Computed values

With LAK on r2SCAN geometries, we obtain for an O atom (bonded to 2 Ga and 1 Zn; 3.29 Å from the defect) at an O vacancy holding one H (charge -1; as H on metal; the missing O was bonded to 2 Ga and 1 Zn; nearest metals Ga at 1.9 Å, Zn at 2.5 Å, Ga at 2.9 Å, Ga at 3.1 Å and In at 3.6 Å) in non-crystalline InGaZnO$_4$ (remark: such values missed their lab check; a learned potential made the glass; metals trap two of the electrons, and in HSE06 such forms are almost never as stable as charge +1; includes a lasting rearrangement of the glass) a NQCC C_Q for ¹⁷O of 5.91 MHz.